First-principles data

Formula	Symmetry	System	Method	Result
HfGeSiN₄	Cm	neutral N vacancy (V_{N}) (site 6 of 6), calculated in a cell of 28 atoms	r2SCAN meta-GGA	mean radial displacement of the defect's first coordination shell (positive outward) -0.035 angstrom; largest displacement of a host atom 1.030 angstrom
MnFe₂MgN	P4/mmm	-	r2SCAN meta-GGA	S-wave velocity of the polycrystalline material 3.305 km s⁻¹; θD from the mean sound velocity 480.5 K